Simulation summary

Crystal	Space group	System	Functional	Remark	Surface formation energy [J/m2]
MnCo3	P-6m2	(11-20) surface, 6.1 Å film	DFT-PBEsol	doubtful: the cells may differ in a second way, such as a distortion that only some of them made, so their differences needn't come from the stated change	3.28